DFT results

formula & symmetry & system & theory & frequency of the lowest Γ-point optical mode (negative values denote imaginary frequencies) [cm-1] \\
\hline
Rb2Ca2AsSb & No. 99 & - & MACE-MPA-0 (machine-learned potential) & 49.39 \\
wurtzite CdS & P63mc & -1.6% biaxial strain in the (0001) plane & PET-MAD-S 1.6+D3(BJ) (machine-learned potential) & 37.07 \\
Ga3AlAsSb3 & No. 156 & - & MACE-MPA-0 (machine-learned potential) & 39.43 \\
Ba2In2MnO6 & No. 139 & - & PET-OMat-S (machine-learned potential) & -198.4 \\